Calculated properties

Calculations on ordered Sn0.875Ge0.125 (Cm, no. 8) (under 2 GPa pressure) with DFT-PBEsol yield a calculated band gap of 0.00 eV.
Calculations on In3AlPN3 (P3m1, no. 156) with DFT-HSE06 yield a calculated band gap of 0.00 eV.
Calculations on CsRbAu2O4 (Amm2, no. 38) with DFT-HSE06 yield a calculated band gap of 3.30 eV.
Calculations on VRh3 (Pm-3m, no. 221) (uniaxially strained by -2.4% along [001]) with HISS yield a calculated band gap of 0.00 eV.
With DFT (LDA), we obtain for common salt (biaxial ε∥ = +0.8%, (110) plane) a calculated band gap of 5.11 eV. In experiments on unstrained NaCl (rock salt (B1), Fm-3m), the band gap is 8.44 eV.
With TASK, we obtain for InAl3PAs3 (Pmm2, no. 25) (under 4 GPa pressure) a calculated band gap of 2.10 eV.
Calculations on Mg2SnTe3 (P-3m1) with DFT-HSE06 (remark: doubtful: the gap is so narrow that the bands may be crossed or inverted) yield a calculated band gap of 0.14 eV.
With DFT-HSE06, we obtain for Be2GePbP4 (I-4, no. 82) a calculated band gap of 0.75 eV.
With GW (G0W0@PBEsol), we obtain for barium aluminum tantalate (Fm-3m, no. 225) (under 15 GPa pressure) a calculated band gap of 5.41 eV.
With r2SCANh, we obtain for TiGe3O8 (C2/m) (on the lattice of SnGe3O8) a calculated band gap of 3.02 eV.
Calculations on MgAu2AgAl2 (P-3m1, no. 164) with HISS yield a calculated band gap of 0.00 eV.
Calculations on Li2CdGeSe2Te2 (Fmm2) (+1% biaxial strain in the (010) plane) with DFT-HSE06 yield a calculated band gap of 1.40 eV.
With AM05, we obtain for CaNiCu (Imma, no. 74) a calculated band gap of 0.00 eV.
Calculations on K2PtS2 (Cmc21) with DD-r2SCANH yield a calculated band gap of 2.97 eV.
With GLLB-SC, we obtain for GaAl3P2As2 (Pmm2, no. 25) (under 1.5 GPa pressure) a calculated band gap of 2.45 eV.
With MS2, we obtain for CuTaAl6 (P4/mmm, no. 123) a calculated band gap of 0.00 eV.
Calculations on MgThIBr5 (Cm) with DD-r2SCANH yield a calculated band gap of 5.47 eV.
With PBEsol+DMFT, we obtain for CoCuAl4 (R-3m, no. 166) a calculated band gap of 0.00 eV.
With HISS, we obtain for PtZn3 (P4/mmm, no. 123) a calculated band gap of 0.00 eV.
Calculations on LiMgSeI (R3m) with DFT-HSE06 yield a calculated band gap of 3.98 eV.
Calculations on orthorhombic lanthanum orthotantalate (uniaxially strained by +1% along [010]) with DFT-HSE06 yield a calculated band gap of 4.96 eV.
With DFT-HSE06, we obtain for Al2B3N4As (Imm2, no. 44) (lattice parameters set to Al2B3N4P values) a calculated band gap of 1.06 eV.
With DFT-HSE06, we obtain for AgAlSe2 (P3m1) (-0.75% uniaxial strain along [1-100]) a calculated band gap of 1.84 eV. In experiments on unstrained AgAlSe2 (chalcopyrite, I-42d), the band gap is 2.55 eV.
Calculations on Mg2Zn2S3Se (Pm) (-1.6% uniaxial strain along [010]) with r2SCAN0 yield a calculated band gap of 4.36 eV.